DFT results

- AgIn2 [No. 225]: DFT-PBEsol density of states within about 0.2 eV of the Fermi level 0.357 states/eV per atom, mean Fermi velocity 12.56 10⁵ m/s, Drude plasma energy (mean over directions) 8.004 eV, resistivity times mean free path, ρλ (mean over directions) 10.02 10⁻¹⁶ Ω m²
- CaPd2Ga3 [No. 191]: HSE03 density of states within about 0.2 eV of the Fermi level 0.422 states/eV per atom
- Mo2Ru3Ni [No. 156], +0.75% shear strain between [11-20] and [1-100]: OFR2 density of states within about 0.2 eV of the Fermi level 1.063 states/eV per atom
- LaPd2Al [No. 166]: MS2 density of states within about 0.2 eV of the Fermi level 0.549 states/eV per atom, mean Fermi velocity 5.346 10⁵ m/s
- WSiC2 [No. 160]: r2SCAN+SOC density of states within about 0.2 eV of the Fermi level 0.375 states/eV per atom, mean Fermi velocity 3.415 10⁵ m/s
- TaW [No. 67]: DFT (r2SCAN) density of states within about 0.2 eV of the Fermi level 0.676 states/eV per atom, mean Fermi velocity 6.022 10⁵ m/s, shear modulus (Hill average) 96.16 GPa, Young's modulus (Hill average) 256.1 GPa, Poisson's ratio (Hill average) 0.332, longitudinal speed of sound in a polycrystal 4.617 km/s
- VMo2 [No. 139]: HISS density of states within about 0.2 eV of the Fermi level 0.353 states/eV per atom, mean Fermi velocity 8.403 10⁵ m/s
- Ag2CrO2 [No. 164]: hybrid DFT (HSE06) density of states within about 0.2 eV of the Fermi level 0.215 states/eV per atom, spin polarisation near the Fermi level 75.00 %, largest spin moment on one atom 2.603 μB
- W2N [No. 58], on the lattice of Nb2N: r2SCAN+SOC density of states within about 0.2 eV of the Fermi level 0.535 states/eV per atom
- Co2GaBiO6 [No. 146]: PBEsol+U+SOC (remark: not the ground state) density of states within about 0.2 eV of the Fermi level 0.512 states/eV per atom, largest spin moment on one atom 2.652 μB, largest orbital moment on one atom, in size 0.155 μB
- W4Ru [I4/mmm]: DFT (r2SCAN) density of states within about 0.2 eV of the Fermi level 1.094 states/eV per atom, Drude plasma energy (mean over directions) 5.918 eV, Drude plasma energy (in the basal plane) 6.026 eV, Drude plasma energy (along c) 5.696 eV, resistivity times mean free path, ρλ (mean over directions) 6.656 10⁻¹⁶ Ω m², resistivity times mean free path, ρλ (in the basal plane) 6.472 10⁻¹⁶ Ω m²
- TiPtRu2 [P4/mmm]: SOGGA density of states within about 0.2 eV of the Fermi level 1.008 states/eV per atom, mean Fermi velocity 4.133 10⁵ m/s, shear modulus (Hill average) 151.2 GPa, Young's modulus (Hill average) 385.7 GPa, elastic constant C11 420.8 GPa, elastic constant C12 218.0 GPa
- La2GaNiB2N2 [No. 115]: MS0 density of states within about 0.2 eV of the Fermi level 0.312 states/eV per atom
- ordered Ta0.25Nb0.75 [No. 63], on the lattice of TaW3: r2SCAN+SOC density of states within about 0.2 eV of the Fermi level 1.240 states/eV per atom
- Ca2IrCdC [No. 123]: hybrid DFT (HSE06) density of states within about 0.2 eV of the Fermi level 0.314 states/eV per atom, shear modulus (Hill average) 46.28 GPa, Young's modulus (Hill average) 115.9 GPa, elastic constant C11 133.0 GPa, elastic constant C12 9.75 GPa, elastic constant C13 29.21 GPa
- FeRhCoSi [F-43m], +2% uniaxial strain along [001]: SCAN+rVV10 density of states within about 0.2 eV of the Fermi level 0.639 states/eV per atom, mean Fermi velocity 3.664 10⁵ m/s, spin polarisation near the Fermi level -49.75 %, largest spin moment on one atom 3.208 μB
- FePdPt2 [P4/mmm], -0.75% uniaxial strain along [110]: N12 density of states within about 0.2 eV of the Fermi level 1.156 states/eV per atom, largest spin moment on one atom 3.032 μB, energy relative to the unstrained cell 0.681 meV/atom, uniaxial stress, positive in tension -2.009 GPa
- Ti2AlN MAX phase: BEEF-vdW density of states within about 0.2 eV of the Fermi level 0.480 states/eV per atom
- CuNiSb [No. 129]: AM05 density of states within about 0.2 eV of the Fermi level 0.587 states/eV per atom
- Hf6CNO [No. 149], -3% uniaxial strain along [1-100]: vdW-DF-cx density of states within about 0.2 eV of the Fermi level 0.683 states/eV per atom
- Mg2PtCu [No. 123]: TM (remark: doubtful) density of states within about 0.2 eV of the Fermi level 0.308 states/eV per atom, mean Fermi velocity 8.899 10⁵ m/s
- C15 TaV2 [No. 227]: hybrid DFT (HSE06) density of states within about 0.2 eV of the Fermi level 1.274 states/eV per atom
- NbPt2 [No. 71], +3% uniaxial strain along [010]: optB88-vdW density of states within about 0.2 eV of the Fermi level 0.574 states/eV per atom, mean Fermi velocity 6.144 10⁵ m/s, energy relative to the unstrained cell 8.482 meV/atom, uniaxial stress, positive in tension 5.798 GPa
- FePt [No. 129]: LDA+SOC density of states within about 0.2 eV of the Fermi level 0.999 states/eV per atom, largest spin moment on one atom 2.617 μB, largest orbital moment on one atom, in size 0.069 μB [expt.: FePt (chemically ordered): ordered moment 2.8 μB (for Fe, neutron diffraction)]